Task: estimate the r²SCAN result for VMnAs (P4/nmm).
Answer: average interband ε₂ between 800 and 2500 nm 32

Task: estimate the r²SCAN result for Cu2AsSe2S (Cmc21).
Answer: average interband ε₂ between 800 and 2500 nm 5.8

Task: estimate the r²SCAN result for YbGa2Al2 (I4/mmm).
Answer: average interband ε₂ between 800 and 2500 nm 38

Q: What does r²SCAN give for Hf3PdPt2In2Al (Amm2)?
A: The average interband ε₂ between 800 and 2500 nm is 22.

Q: What does r²SCAN give for Ba4Zn3Ge5 (P-6m2)?
A: The average interband ε₂ between 800 and 2500 nm is 13.

Q: What does r²SCAN give for Cu2Ge2AsP3 (C2)?
A: The average interband ε₂ between 800 and 2500 nm is 15.

Task: estimate the r2SCAN+rVV10 result for Ba2SrPd4Sb3 (P-4m2).
Answer: average interband ε₂ between 800 and 2500 nm 19

Q: What does r²SCAN give for Hf2TaPt9 (P4/mmm)?
A: The average interband ε₂ between 800 and 2500 nm is 15.